ZrTi2Cu (No. 123) by DFT-PBEsol -> room-temperature resistivity 59 μΩ cm